Computed values

Crystal; Space group; System; Functional; Remark; Result
ScGa3O6; R3; on the lattice of AlGa3O6; PBE; -; "mean distance to the nearest neighbour 1.916 Å; mean distance from the Sc site to its 6 nearest neighbours 2.078 Å"
germanium(IV) nitride; I-43d; -2.25% biaxial strain in the (110) plane; PBE; -; mean electron mass 0.21 electron masses
TaSiC2; P3m1; -; SevenNet-0 (machine-learned potential); -; bulk modulus 209 GPa
NiCu5; P4/mmm; +1% uniaxial strain along [100]; PBE; -; volume 12 Å³ per atom
LiAgCu; Imma; -; PBEsol; -; elastic Debye temperature 319.1 K
Mo5B2Si; I4/mcm; +2.4% biaxial strain in the (001) plane, other dimensions held; MACE-MPA-0 (machine-learned potential); -; "energy relative to the unstrained cell 31.25 meV/atom; mean in-plane stress, positive in tension 15.00 GPa"
D022 niobium trialuminide; -; -; PBE; -; volume 16 Å³ per atom
Ge3Sn; P-3m1; -0.8% biaxial strain in the (0001) plane; SevenNet-l3i5 (machine-learned potential); without LO-TO splitting; top optical phonon 220 cm⁻¹